S on C's site next to interstitial N in 4H-SiC (P63mc) (4H polytype, charge 0, spin 1/2, on the hexagonal site of C, about C1 symmetry, nucleus: C with 4 Si at 1.88 to 1.89 Å, 3.58 Å from the atom with the most spin) was studied in r2SCAN on HSE06 geometries (remark: this charge is never the stable one; in a test radical the isotropic part was over 25% off the all-electron value), where its isotropic ¹³C hyperfine coupling a equals 26.5 MHz and its axial ¹³C hyperfine coupling b (A∥ = a + 2b) equals 0.18 MHz.
The S_C-O_C associate in C (Fd3̄m) (charge +1, spin 1/2, about Cs symmetry, nucleus: C with 3 C at 1.48 to 1.50 Å, with the most spin) was studied in r2SCAN on HSE06 geometries (remark: in a test radical the isotropic part was over 25% off the all-electron value), where its isotropic ¹³C hyperfine coupling a equals 223 MHz and its axial ¹³C hyperfine coupling b (A∥ = a + 2b) equals 79.3 MHz.